Calculated properties

At the r²SCAN level, Ba12Au6Sn (Im-3, #204) shows a magnetisation μ_0M of 0.004 T and a P(E_F) of -3 %.